According to HSE06@PBE, CuAu-ordered GaAlAs2 in P-4m2 (under biaxial strain of -1% in the (001) plane) has a computed VBM–CBM gap of 1.64 eV.
According to PET-MAD-S 1.6+D3(BJ) (machine-learned potential), SnGe3 in P-6m2 (+2% biaxial strain in the (0001) plane, other dimensions held) has a strain energy of 8.015 meV per atom and a mean in-plane stress (negative in compression) of 2.387 GPa.
According to WC, Heusler VFe2Al (-3% uniaxial deformation along [001]) (remark: doubtful) has a D(E) averaged from about 0.2 eV below to about 0.2 eV above E_F of 0.098 states/eV per atom.
According to PBE, MgMn2Se3 in Cmcm (under biaxial strain of +3% in the (001) plane) has a volume per atom of 20.7 Å³ per atom.
At the LDA level, Cd2Zn3S3Se2 in R3m (under biaxial strain of -1.6% in the (0001) plane) shows a hole eff. mass (directional harmonic avg.) of 0.296 mₑ, a strain energy of 4.832 meV per atom and a mean in-plane stress (negative in compression) of -2.066 GPa.
At the PBE level, CuO in P4_2/mmc (under uniaxial strain of +2.4% in the [001] direction, other dimensions fixed) shows a D(E) averaged from about 0.2 eV below to about 0.2 eV above E_F of 0.567 states/eV per atom, an average Fermi velocity of 2.922 10⁵ m/s, a strain energy of 6.033 meV per atom and a longitudinal stress in uniaxial tension (+) or compression (−) of 7.412 GPa.
According to PBEsol, SrSnNbTiO6 in F-43m has a computed VBM–CBM gap of 0.00 eV.
At the mBJ level, KMgNiO6I in P312 (under biaxial strain of +2.4% in the (0001) plane) (remark: doubtful) shows a hole eff. mass (directional harmonic avg.) of 5.057 mₑ.
At the HSE06@PBE level, cubic CdTe (under biaxial strain of +0.75% in the (001) plane) shows a computed direct band gap of 1.298 eV. As measured, unstrained CdTe (F-43m) has a band gap of 1.56 eV (bulk).
According to PBEsol, Zn6SeTe5 in P3m1 has an electron band mass of 0.11 mₑ.
At the rev-vdW-DF2 level, WMo3S3Te5 in Pm (at 1 GPa) shows a longest Te–neighbour distance in the first coordination sphere of 2.741 Å and a relative volume change of -2.538 %.
According to PBE, KFe2Se2 in I4/mmm (pressurized to 1.5 GPa) (remark: doubtful) has a D(E) averaged from about 0.2 eV below to about 0.2 eV above E_F of 0.508 states/eV per atom.